1. OH-terminated amorphous SiO₂ (4.1 OH nm⁻²), band of the rock of CH3 bonded to Si (the 2nd highest in wavenumber of 3 such; one mode per cell) at the reacting site before the step O-H* + O-SiMe2(NMe2)* → (O)2SiMe2* + HNMe2 (earlier: SiMe2(NMe2)2 binds at O-H and loses NMe2 as HNMe2), supercell cross-section 1.5 nm²: rev-vdW-DF2 (remark: such values missed their lab check in r2SCAN+rVV10; one small patch, and a learned potential made the glass) harmonic frequency 728 cm-1
2. β-Si3N4(0001) with 6.0 NH2 and 6.0 NH per nm², band of the antisymmetric N-H stretch of weakly hydrogen-bonded NH2 bonded to Si (4 modes per cell) at the reacting site before the step N-MoF5* + N2H4 → N-MoF4(NHNH2)* + HF (earlier: MoF6 binds at N-H and loses F as HF; one surface proton had also moved), 1.5 nm² cell: rev-vdW-DF2 (remark: such values missed their lab check in r2SCAN+rVV10) mean harmonic wavenumber weighted by IR intensity 3506 cm-1
3. Si(100)-(2×1):H,NH₂ (one of each per dimer, NH₂ at the same end of every dimer in a row), band of the Si-H stretch of SiH bonded to three Si (2 modes per cell) at the reacting site after the step N-H* + MoO2Cl2 → N-MoO2Cl* + HCl, supercell cross-section 1.2 nm²: PBEsol (remark: the product may have lower forms) mean harmonic wavenumber weighted by IR intensity 2091 cm-1
4. α-Al₂O₃(0001) (hydroxylated, bridging OH: 15.3 nm⁻²), band of the bend of OH bonded to two Al and Hf (the 2nd highest in wavenumber of 3 such; one mode per cell) at the reacting site after the step O-H* + Hf(MeCp)2Me(OMe) → O-Hf(MeCp)2(OMe)* + CH4, supercell cross-section 1.4 nm²: PBEsol (remark: such values missed their lab check in r2SCAN+rVV10; the product may have lower forms) harmonic frequency 1064 cm-1
5. monoclinic hafnia (P2₁/c, no. 14), Sc–Si defect pair (Sc_Hf–Si_Hf), charge -1, C1 symmetry, local vibrational mode: the 2nd highest of 2, mainly a stretch of O-Si: PBEsol at r2SCAN's lattice (remark: its lab check passed, but had no case like this; may lie within the host's longitudinal optical band) harmonic vibrational frequency 823 cm-1
6. hafnon (hafnium orthosilicate), substitutional N on the O site (N_O), charge -1, Cs symmetry, local vibrational mode: the highest of 2, mainly a stretch of Si-N: r²SCAN (remark: its lab check passed, but had no case like this; may lie within the host's longitudinal optical band) harmonic vibrational frequency 1138 cm-1, harmonic vibrational frequency with silicon-30 substituted for silicon-28 at a site 1.65 Å from the defect's nitrogen atom 1133 cm-1
7. H-covered Ge(001)-2×1, with its top layer of Si, band of the twist of SiH2 bonded to two Ge (2 modes per cell) at the reacting site before the step H* + H* → H2(g) (with both atoms from the first of two neighbouring top atoms that aren't dimerised (SiH-H and SiH-H); each site atom also has an outer H), 2.6 nm² cell: r2SCAN+rVV10 mean harmonic wavenumber weighted by IR intensity 602 cm-1, harmonic wavenumber after deuteration (H → D) 427 cm-1
8. AlN(10-10), with one F on each top Al and one H on each top N, band of the N-H stretch of weakly hydrogen-bonded NH bonded to three Al (6 modes per cell), supercell cross-section 0.9 nm²: rev-vdW-DF2 mean harmonic wavenumber weighted by IR intensity 3255 cm-1